Simulation summary

Calculations on an Al atom (bonded to H and 2 C, and to O of the surface) of intact adsorbed AlHMe2 on hydroxylated α-cristobalite SiO2(101) (single silanols, 4.9 OH/nm²) (coverage 0.61 per nm²) with r²SCAN ΔSCF on r²SCAN+rVV10 geometries (remark: not checked against measurements) yield a core-level Al 2p3/2 binding-energy shift (relative to Al bonded to H and 2 C in gaseous AlHMe2) of -1.12 eV, an initial-state part of the Al 2p3/2 shift (relative to Al bonded to H and 2 C in gaseous AlHMe2) of -0.14 eV and a final-state (screening) part of the Al 2p3/2 shift (relative to Al bonded to H and 2 C in gaseous AlHMe2) of -0.98 eV.
Calculations on SiCl2CH3* decomposition to CH3* and SiCl2* over the Si-terminated (210) facet of TiSi (lattice parameters ordered b < c < a) with harmonic transition-state theory on r²SCAN+rVV10//rev-vdW-DF2 (remark: the same calculation in rev-vdW-DF2 missed its lab check on barriers) yield a log₁₀ of the forward rate constant kf (s⁻¹) at 200 °C of -2.0, a log₁₀ of the forward rate constant kf (s⁻¹) at 300 °C of 0.7, a log₁₀ of the forward rate constant kf (s⁻¹) at 400 °C of 2.5 and a log10 of the reverse rate coefficient in s⁻¹ per surface site at 300 °C, for unit coverages of the reacting species of 7.9.
Calculations on a Mn-for-Ru substitution (Mn_Ru) in ruthenium monoaluminide (Pm-3m) with r²SCAN yield a net Bader charge of manganese of 0.12 e, a Mn site moment, m(Mn) of 3.40 Bohr magnetons, a relaxation volume of 1.6 Å^3, a minimum Mn-Al distance of 2.67 Å and a minimum Mn-Ru distance of 2.91 Å.
With ωB97M-V//ωB97X-D3(BJ), we obtain for the gas-phase dissociation GeCl2(NCMe)⁻ (in loosely held pieces) → GeCl(NCMe) + Cl⁻ (NCMe: acetonitrile) (remark: not checked against measurements) a D(0 K) of 1.96 eV.
With ωB97M-V/SMD//B3LYP-D4, we obtain for the second intermediate in the aqueous cleavage of the Si-N bond of Si(NH2)(OH)2-NHSiH3 (a cluster model of silicon nitride) by F⁻ (3 further explicit waters, etchant at 1 mol/L, associative path; at this point: adduct) a WBI of the Si–N bond to the leaving group of 0.35, an IAO net charge q(Si) of the central atom of 1.85 e, a partial charge on the leaving nitrogen from intrinsic atomic orbital analysis of -0.94 e and a WBI(Si–F, new bond) of 0.51.
Calculations on N-for-O substitution with extra F near the interface of a-SiO2 capping a-InGaZnO4 (model 2) (6.4 Å into the amorphous InGaZnO4 from interface 1) with HISS (remark: one site in one model; a metastable level in HSE06; includes a wider rearrangement of the stack; its depth differs with its charge; the same calculation in HSE06 missed its lab check) yield a 0/-1 CTL referenced to the VBM of amorphous InGaZnO4 of 2.42 eV.
With transition-state theory on optB88-vdW//r²SCAN+rVV10 (no better than guessing on published processes), we obtain for the initial uptake of methylsilane with no inhibitor on (100)-oriented Si substrate (2×1, every dimer atom bonded to one Cl) relative to an amorphous SiO2 substrate (4.1 OH/nm²) (precursor at 10 Pa) (remark: r2SCAN+rVV10 missed its lab check on sticking probabilities; first steps on ideal surfaces, not a film's selectivity; one patch of a glass that a learned potential made; the limits are for a further step that takes 1 s or no time; the slab has a lower form; this approach missed its lab check on selectivity; uptake on Cl-terminated Si may be too high) a log10 relative uptake rate (Cl-terminated Si vs. SiO2, 400 °C, lower limit) of -11.8, a log10 relative uptake rate (Cl-terminated Si vs. SiO2, 500 °C, lower limit) of -11.9, a log10 relative uptake rate (Cl-terminated Si vs. SiO2, 600 °C, lower limit) of -12.1, an upper limit on the base-10 logarithm of the ratio of precursor uptake rates on chlorine-passivated silicon versus SiO2 at 400 °C of -2.5, an upper limit on the base-10 logarithm of the ratio of precursor uptake rates on chlorine-passivated silicon versus SiO2 at 500 °C of -2.1 and an upper limit on the base-10 logarithm of the ratio of precursor uptake rates on chlorine-passivated silicon versus SiO2 at 600 °C of -1.8.
Calculations on gaseous FeI2(CO)2 (name: dicarbonyldiiodoiron) with PBE0-D3(BJ)//ωB97X-D3(BJ) (remark: a ground state's spin is unsure) yield a ΔE(quintet → triplet) excluding zero-point energy of 0.18 eV.
With HSE06 on r²SCAN geometries, we obtain for an H atom (of a hydroxyl; nearest O at 0.978 and 1.87 Å; its O has Zn at 2.08 Å (which has 4 O), Zn at 2.13 Å (5 O), Zn at 2.16 Å (5 O)) at interstitial H (charge -1; as a hydroxyl; nearest metals Zn at 2.3 Å, Zn at 2.4 Å, Zn at 2.8 Å, Zn at 2.8 Å and In at 2.8 Å) in amorphous mixed oxide of indium, gallium and zinc in the atomic proportions 5:1:6 (remark: such values missed their lab check, which had only other elements; a learned potential made the glass; it may ionize in a larger cell; metals trap two of the electrons, and in HSE06 such forms are almost never as stable as charge +1; includes a lasting rearrangement of the glass) a C_Q (e²qQ/h) of ²H of 0.258 MHz and an asymmetry parameter of the nuclear quadrupole interaction of 0.04.
Calculations on the gas-phase reaction MoCl5 + Si(NH2)(OSiH3)3 → Mo(NH2)Cl4 + SiCl(OSiH3)3 (second reactant: a molecular model of an amino group on oxide; surface modeled: silicon oxynitride) with transition-state theory with Eckart tunneling on ωB97M-V//ωB97X-D3(BJ) (remark: not checked against measurements; overstated, as the saddle lies below the reactants) yield a log10 rate constant (cm3 molecule-1 s-1, 100 °C, high-P limit) of -18.0, a log10 rate constant (cm3 molecule-1 s-1, 200 °C, high-P limit) of -17.9, a log10 rate constant (cm3 molecule-1 s-1, 300 °C, high-P limit) of -17.8 and a log10 rate constant (cm3 molecule-1 s-1, 400 °C, high-P limit) of -17.7.
Calculations on an isolated pair of neutral Tc and Au atoms (lowest electronic state found, head-on collision, by centre-of-mass energy) with scalar-relativistic CCSD(T) (remark: not checked against measurements) yield a minimum approach distance at an energy of 1 eV of 2.012 Å, a minimum approach distance at an energy of 3 eV of 1.914 Å, a minimum approach distance at an energy of 10 eV of 1.721 Å, a minimum approach distance at an energy of 30 eV of 1.482 Å and a minimum approach distance at an energy of 100 eV of 1.207 Å.
With r²SCAN, we obtain for a Zn atom (bonded to 4 O; 3.20 Å from the defect) at an O vacancy holding one H (charge +1; as H on metal; the missing O was bonded to 4 Zn; nearest metals Zn at 1.9 Å, Zn at 2.0 Å, Zn at 2.0 Å, Zn at 2.8 Å and Zn at 3.1 Å) in non-crystalline In-Zn oxide of metal composition In:Zn = 1:5 (remark: such values missed their lab check; a learned potential made the glass) a nuclear quadrupole coupling constant C_Q of ⁶⁷Zn of 16.7 MHz and an asymmetry parameter of the nuclear quadrupole interaction of 0.58.
Calculations on the metal atom (of those within 4 Å) whose 1s level changes most at interstitial H (charge +1) in non-crystalline In-Ga oxide of metal composition In:Ga = 1:1 with LAK on r²SCAN geometries (remark: such values missed their lab check, which had only other elements; a learned potential made the glass; some sites include a lasting rearrangement of the glass) yield a ¹¹⁵In NMR quadrupolar coupling magnitude abs(C_Q), averaged over 10 In sites of 255 MHz, a ¹¹⁵In nuclear quadrupole coupling constant C_Q (absolute value, minimum over 10 indium sites) of 153 MHz, a magnitude of the ¹¹⁵In NQCC C_Q, highest of 10 In-occupied sites of 338 MHz and a standard deviation (1σ) of the magnitude of the ¹¹⁵In quadrupolar coupling constant C_Q over 10 In sites of 57 MHz.
Calculations on Sc substituting for Al at the coincidence interface of Al3Sc(111) with Ti-terminated TiN(111) (substituting for Al 1.1 Å from the interface plane, one antisite atom per 0.87 nm², matched at 1:4 surface cells, rotated by 0°, TiN strained by -3.4% and -3.4%) with r²SCAN (remark: not checked against measurements; an idealized interface, with no sites tried inside the TiN) yield an E_seg vs. substitutional solute in bulk Al3Sc (E_seg < 0: segregation favored) of 0.24 eV.
With PW6B95-D3(BJ)//ωB97X-D3(BJ), we obtain for the gas-phase ligand exchange WOCl4 + Al(N(CH3)2)3 → WO(N(CH3)2)Cl3 + Al(N(CH3)2)2Cl (remark: not checked against measurements) a ΔH_rxn at 298 K of -104.8 kJ mol⁻¹.
Calculations on a free-standing (11-20) film of 6 cation layers cut from α (corundum, R-3c) Al2O3 (indexed on a 4.8 × 4.8 × 13.0 Å cell, with 2 H2O taken up on each face per 36 Å² cell) with r²SCAN+rVV10 (remark: not checked against measurements) yield a 0 K formation energy E_f relative to bulk corundum (R-3c) and H2O(g) of 104.0 meV per cation.
Calculations on iodoethane adsorbed on a-Si3N4 with 4.3 NH2/nm² and 4.3 NH/nm² (1.16 nm² cell) with transition-state theory on HSE06-D3(BJ)//r²SCAN+rVV10 (remark: not checked against measurements; one patch of a glass that a learned potential made; the slab has a lower form) yield an Arrhenius activation energy for molecular desorption (250 °C) of 0.60 eV, a common logarithm of k_des in s⁻¹ for the molecularly adsorbed species leaving intact at 150 °C of 9.2, a common logarithm of k_des in s⁻¹ for the molecularly adsorbed species leaving intact at 250 °C of 10.6, a common logarithm of k_des in s⁻¹ for the molecularly adsorbed species leaving intact at 350 °C of 11.5 and a common logarithm of k_des in s⁻¹ for the molecularly adsorbed species leaving intact at 450 °C of 12.2.
Calculations on an In atom (bonded to 6 O; 2.59 Å from the defect) at interstitial H (charge -1; as a hydroxyl; nearest metals In at 2.6 Å, In at 2.6 Å, In at 2.7 Å, Ga at 2.8 Å and In at 2.8 Å) in amorphous mixed oxide of indium, gallium and zinc in the atomic proportions 2:2:1 with HSE06 on r²SCAN geometries (remark: such values missed their lab check, which had only other elements; a learned potential made the glass; it may ionize in a larger cell; metals trap two of the electrons, and in HSE06 such forms are almost never as stable as charge +1) yield a quadrupole coupling constant C_Q of ¹¹⁵In of -109 MHz.
Calculations on the reaction CH2C(CH)O* + O* → CHC(CH)O* + OH* on Ru(10-15) with harmonic transition-state theory on optB88-vdW//rev-vdW-DF2 (remark: the same calculation in rev-vdW-DF2 missed its lab check on barriers) yield a log10 of the forward rate coefficient in s⁻¹ per surface site at 200 °C, for unit coverages of the reactants of -3.8, a log10 of the forward rate coefficient in s⁻¹ per surface site at 300 °C, for unit coverages of the reactants of -0.8, a log10 of the forward rate coefficient in s⁻¹ per surface site at 400 °C, for unit coverages of the reactants of 1.3 and a log10 of the reverse rate coefficient in s⁻¹ per surface site at 300 °C, for unit coverages of the reacting species of 2.5.
Calculations on the band of the rock of CH3 bonded to Si (mixed with the wag of SiH2 bonded to C and Ge; the higher in wavenumber of 2 such; 2 modes per cell) at the reacting site after the step SiH3CH3(g) → SiH2CH3* + H* (at the two atoms of one dimer (bare Ge and bare Ge)) on otherwise hydrogen-saturated 2×1 silicon (001) surface (2.4 nm² cell) with r²SCAN+rVV10 (remark: the product may have lower forms) yield a harmonic frequency ω of the band's lowest-frequency mode of 860 cm-1 and a position of the band's highest-lying mode in the harmonic approximation of 882 cm-1.
With HSE06, we obtain for an O vacancy near the interface of amorphous Al2O3 on amorphous InGaZn4O7 (5.2 Å into the amorphous Al2O3 from interface 1, total charge +2, reaction: H in the O vacancy + H on a nearby anion → the vacancy + H2) (remark: one path at one site in one model; an end point may not be fully relaxed; may include a change elsewhere in the stack; the path dips below its end; the reactants have a lower arrangement; the products have a lower arrangement; not checked against measurements) a reaction energy (negative = exothermic) of -0.18 eV.
Calculations on hydrogen interstitial defect in a-Ga-Zn-O, Ga/Zn = 1/5 (150-atom sample no. 7) with DD-PBE0 (remark: a learned potential made the glass; the activation energy is too high, to judge by measurements) yield a migration energy for long-range transport measured from the global-minimum site, charge state +1 of 1.44 eV.
Calculations on inward diffusive transport of H at the mixed Ni–Si termination of NiSi(111) (axes b < a < c, 1.3 H atoms/nm², from its most stable site on the surface to that up to 2.15 Å deep) with r²SCAN+rVV10 on rescaled rev-vdW-DF2 geometries (remark: not checked against measurements; a lower route may have been missed) yield an effective barrier for the overall process, ZPE not included of 1.44 eV.
Calculations on the removal of PH3 from gaseous Fe(CO)3(PH3) to leave Fe(CO)3 with r²SCAN-D4//ωB97X-D3(BJ) (remark: not checked against measurements; a ground state's spin is unsure) yield a bond dissociation energy (BDE) at 0 K of 1.32 eV.